DFT results

1T-SnSe2 (P-3m1), +2.25% uniaxial strain along [1-100]
functional: GW (G0W0@HSE06)
calculated direct gap Eg,dir: 1.878 eV
observed: unstrained SnSe2 (CdI2 type (C6), P-3m1): smallest direct gap = 1.62 eV (direct transition, optical absorption)

Na2PdH6 (Fm-3m), +3% uniaxial strain along [001], other dimensions held
functional: DD-r²SCANH
calculated direct gap Eg,dir: 5.975 eV